Within PBEsol with a finer k-mesh on r²SCAN+rVV10 geometries, a short-circuited TiN(111)/Hf0.5Zr0.5O2(001)/TiN(111) capacitor with a polar Pca2_1 film and Ti-terminated electrodes (8 cation planes thick, ordered alloy, rock-salt TiN strained to fit the film, abrupt single-domain model, polarization counted from cubic fluorite, with 1/2 O removed and 1/2 F added for each outermost cation at its top interface, polarized toward the top interface) (remark: the same calculation in HSE06 missed its lab check) is found to have an electron barrier Φe at the interface with negative bound polarization charge of 0.75 eV, a Φn (P pointing toward the interface) of 0.67 eV, a hole Schottky barrier height with polarization pointing away from the interface of 3.30 eV and a hole SBH at the interface on the head side of the polarization vector of 3.38 eV.